Computed values

r²SCAN + Boltzmann transport with a constant mean free path predicts that CaPdPb [#189] (r2SCAN-optimized geometry) (remark: not checked against measurements) has a transverse orbital magnetoresistance Δρ/ρ (averaged over three axes, with field times mean free path at 100 T nm) of 1.9 %, a transverse orbital magnetoresistance Δρ/ρ (averaged over three axes, with field times mean free path at 1000 T nm) of 32 %, a longitudinal orbital magnetoresistance Δρ/ρ (averaged over three axes, with field times mean free path at 100 T nm) of 0.89 % and a longitudinal orbital magnetoresistance Δρ/ρ (averaged over three axes, with field times mean free path at 1000 T nm) of 11 %.
HSE06-D3//r²SCAN+rVV10 predicts that (2,4-dimethylpentadienyl)(ethylcyclopentadienyl)ruthenium adsorbed on dried amorphous SiO2, with strained, exposed Si and 1.4 free OH per nm² (undissociated, 0.69 molecules/nm²) (remark: the same calculation in r2SCAN+rVV10 missed its lab check; one small patch, and a learned potential made the glass; the surface is metastable, as it has a lower form) has an adsorption energy (negative if bound) of -1.13 eV.
HSE06 on r²SCAN geometries gives a Zn atom (bonded to 5 O; 3.02 Å from the defect) at interstitial H (charge +1; as a hydroxyl; nearest metals In at 2.5 Å, In at 2.7 Å, In at 2.7 Å, Zn at 2.8 Å and Zn at 3.0 Å) in non-crystalline In–Ga–Zn oxide with [In]:[Ga]:[Zn] = 5:1:6 (remark: such values missed their lab check; a learned potential made the glass) a quadrupole coupling C_Q of ⁶⁷Zn of -22.6 MHz.
DFT (PBEsol) gives a single Mg adatom on bare MgO(100) (remark: the same calculation in r2SCAN+rVV10 missed its lab check on barriers) a hopping diffusion barrier in the easiest direction of 0.265 eV.
ωB97M-V//ωB97X-D3(BJ) gives gaseous Cr(CO)4⁻ (anion of: tetracarbonylchromium) a ground-state spin multiplicity of 2.
PBE0-D3(BJ)//ωB97X-D3(BJ) predicts that the gas-phase dissociative electron attachment e⁻ + RhMe3 → RhMe2 + CH3⁻ (remark: not checked against measurements) has a thermochemical threshold energy at 0 K of 2.45 eV.
r2SCAN meta-GGA predicts that a Zn atom (bonded to 4 O; 2.89 Å from the defect) at interstitial H (charge -1; as H on metal; nearest metals Ga at 1.6 Å, In at 2.4 Å, Zn at 2.9 Å, Ga at 2.9 Å and Ga at 3.0 Å) in non-crystalline In–Ga–Zn oxide with [In]:[Ga]:[Zn] = 1:3:6 (remark: not checked against measurements; a learned potential made the glass; usually not the lowest form at this charge; without the cell's charged background, about 0.2 eV higher per unit of positive charge; with the core hole its sign may differ) has an initial-state Zn 1s binding-energy shift (relative to its element's mean in the defect-free film) of -0.62 eV and an initial-state Zn 1s binding-energy shift (relative to the same atom without the defect) of 0.11 eV.
PBEsol on HSE06+D3(BJ) geometries predicts that the mean line of the regular O atoms inside the amorphous HfO2 in a stack of a-HfO2 on monolayer WS2 (remark: one small model of the interface) has a standard deviation over atoms of the initial-state O 1s shift of 0.26 eV.
DFT-LDA gives HfO2 + 12.5 at.% Gd + 12.5 at.% Ta (cation basis), orthorhombic Pbca, antipolar (zero stress, one Hf24Gd4Ta4O64 special quasirandom structure (SQS)) (remark: not checked against measurements) an energy relative to the polar Pca21 phase of -14.3 meV per formula unit.
HSE06 on r²SCAN+rVV10 geometries gives polar Pca2₁ Hf0.5Zr0.5O2 containing Pb on 3.12% of cation sites together with compensating O-site vacancies on 1.56% of O sites (0 GPa, one Zr16Hf15PbO63 quasirandom supercell, lowest of the unconstrained ferroelectric switching paths found, 32 formula units) (remark: the saddle is unconfirmed) a calculated band gap (at the transition state) of 4.41 eV.
PBE0-D3(BJ) gives gaseous Zr(iPr)(OMe)3 a Zr-C distance (centre to ligand) of 2.244 Å, a Zr-O distance (centre to ligand) of 1.924 Å, an intrinsic atomic orbital charge on the central Zr of 1.53 e and a Bader charge on the central Zr of 2.50 e.
ωB97X-D3(BJ) predicts that gaseous BeCl2⁺ (doublet, cation of: beryllium dichloride) has a Hirshfeld charge on the Be atom of 0.53 e, a least positive Hirshfeld charge on one Cl atom of 0.04 e, a most positive Hirshfeld charge on one Cl atom of 0.43 e, a Hirshfeld spin population on the Be atom of 0.00, a lowest Hirshfeld spin population on one Cl atom of 0.17 and a highest Hirshfeld spin population on one Cl atom of 0.83.